First-principles data

Sb at the Si position (Sb_Si) in 3C-carborundum was studied in r²SCAN with HSE06 band edges (remark: further charges may be stable), where its charge-state transition level (1+/0) under the CBM equals 0.04 eV.